First-principles data

Formula & Symmetry & System & Method & Bandgap of the input band structure (HSE06 with spin-orbit coupling, negative if the bands overlap) [eV] \\
\hline
cubic Au$_3$NbTe$_4$ & P-43m & temperature: 300, bands: hse06, doping: 19 & r²SCAN's bands fitted to HSE06's (with spin-orbit coupling) & 1.50 \\
tetragonal BaAgTeCl & P4/nmm & temperature: 300, bands: hse06, doping: 19 & r²SCAN's bands fitted to HSE06's (with spin-orbit coupling) & 1.95 \\
double perovskite Ba2MgWO6 & Fm-3m & temperature: 600, bands: hse06, doping: 21 & r²SCAN's bands fitted to HSE06's (with spin-orbit coupling) & 4.32 \\
K3Cu3As2 & R-3m & temperature: 600, bands: hse06, doping: 20 & r²SCAN's bands fitted to HSE06's (with spin-orbit coupling) & 2.03 \\
wurtzite CuH & - & - & r²SCAN's bands fitted to HSE06's (with spin-orbit coupling) & 1.45 \\
rocksalt NaH & - & temperature: 600, bands: hse06, doping: 20 & r²SCAN's bands fitted to HSE06's (with spin-orbit coupling) & 4.84 \\
cubic Cu$_3$SbS$_4$ & P-43m & temperature: 300, bands: hse06, doping: 19 & r²SCAN's bands fitted to HSE06's (with spin-orbit coupling) & 1.62 \\